{"compound": "O_i near the SiO2/4H-SiC interface on the polar c-plane faces", "system": "4.6 Å from interface 1 into the 4H-SiC, Si-face (0001) 4H-SiC in contact with SiO2, 1×C + 1×Si bonds for Q = 0, 3×Si bonds for Q = -2", "method": "HSE06", "remark": "one site in one model; one charge is only metastable; a charge may be bound only by the small cell; this method missed its lab check", "thermodynamic transition level ε(0/-1) relative to the 4H-SiC valence band maximum [eV]": 3.47, "(0/-1) level below E_C of 4H-SiC [eV]": -0.34, "thermodynamic transition level ε(0/-1) relative to the valence band maximum of amorphous SiO2 [eV]": 5.58, "energy from the 0/-1 transition level up to the amorphous SiO2 CBM [eV]": 1.89}
{"compound": "C on Si's site near the interface of Al2O3 on 4H-SiC(0001)", "system": "3.4 Å into the 4H-SiC from interface 1, the Si face, (0001), of 4H-SiC against Al2O3, at a site bonded to 4 C", "method": "TASK", "remark": "one site in one model; one charge is only metastable; the same calculation in HSE06 missed its lab check", "thermodynamic transition level ε(+1/0) relative to the 4H-SiC valence band maximum [eV]": -0.56, "thermodynamic transition level ε(0/-1) relative to the 4H-SiC valence band maximum [eV]": 3.34, "thermodynamic transition level ε(0/-2) relative to the 4H-SiC valence band maximum [eV]": 3.09}